Computed values

Within a fit to the RPA's screening (on r2SCAN's bands), monoclinic Na3Sr2TaO6 (C2/m, monoclinic) is found to have a range-separation parameter of the model dielectric function of 1.33 Å⁻¹.

Within r2SCAN meta-GGA, orthorhombic Ti2VRh5 (Pbam, orthorhombic) is found to have an RMS Fermi velocity vF,rms of 2.97 10⁵ m/s, an a-axis plasma energy ħω_p of 2.76 eV, an ωp (E ∥ b) of 3.17 eV and a plasma frequency along the c axis of 2.80 eV.